Computed values

ThTeIF [P2<sub>1</sub>/m] by r2SCAN+D4 => energy of formation -2.33 eV per atom
CsCl-type OsAl, (210) surface by DFT-PBE => work function 4.52 eV
LiW2P3 [P63/mmc], (0001) surface by DFT-PBE => work function 2.81 eV
Pd(111) with a surface layer of Pd<sub>3</sub>Zn (T = 180 °C, strain = +2%) by VASP (RPBE) => d-band centre -1.45 eV, lowest exchange energy with the second layer -0.27 eV, CO adsorption energy -1.78 eV, C-O stretch of atop CO 2057 cm⁻¹
CsBaNi<sub>4</sub>As<sub>4</sub> [P4/mmm] by DFT-PBE => net moment 0.00 μB per atom
CsBe2AlS4 [Ima2], (211) surface by r2SCAN+rVV10 => surface energy 0.39 J/m²
Mg<sub>3</sub>Pt<sub>2</sub>AuIn<sub>3</sub> [P-62m] by DFT-r2SCAN => net moment 0.00 μB per atom
surface of NC–Si–CH<sub>2</sub>–Si–CCH dimer units by DFT-PBE => strain and crowding energy 0.96 eV per dimer
Ti<sub>3</sub>Rh<sub>2</sub>In<sub>3</sub> [P-62m], (10-10) surface by r2SCAN+rVV10 => surface energy 1.75 J/m²
CsCl-type MgAu, (211) surface by DFT-r2SCAN => surface energy 1.03 J/m²
LiY<sub>2</sub>O<sub>2</sub>N [P-3m1] by DFT-r2SCAN => net moment 0.00 μB per atom
NaHf<sub>4</sub>PtPb<sub>2</sub> [I4/mcm] by DFT-r2SCAN => density 12.80 g/cm³, cohesive energy 5.08 eV/atom, states at Fermi level 0.47 per eV per atom